ZnIr2Zr [P4/mmm, No. 123], -1.5% biaxial strain in the (110) plane by PET-OMat-S (machine-learned potential) -> atomic volume 15.5 Å^3/atom
ordered ScAl0.25Ga0.75 [Cm, No. 8], at 5 GPa by r²SCAN -> lattice parameter a 6.955 angstrom, lattice parameter b 8.150 angstrom, cell length c 5.517 angstrom, mass density 4.646 g/cc, ⟨dNN⟩ 2.689 angstrom, shortest Al–neighbor distance in the first coordination shell 2.572 angstrom
Cd3ZnMg2Se2Te4 [C2, No. 5] by LDA -> hole effective mass (harmonic mean over directions) 0.213 mₑ
MgBaK2P2 [P-4m2, No. 115] by PET-MAD-S 1.6 (machine-learned potential) (remark: without LO-TO splitting) -> ω_max(Γ) 263 cm⁻¹
β-NaFeO2-type MgSiN2, +1.2% uniaxial strain along [100] by r²SCAN -> lowest ω_opt(Γ) (< 0 if imaginary) 222.3 cm⁻¹, orientationally averaged electronic relative permittivity εr,∞ 4.078, polarization-averaged long-wavelength refractive index 2.019
ordered Cd0.2Hg0.8S0.8Se0.2 [R3m, No. 160] by PBEsol+D3(BJ) -> formation energy -0.31 eV atom⁻¹
LaRh2GeP [I4mm] by r2SCAN+rVV10 -> atomic volume 17.5 Å^3/atom
V3ZrC4 [Pmm2, No. 25], on the lattice of TiV3C4 by HSE06 -> DOS near EF (about ±0.2 eV) 0.309 states/eV per atom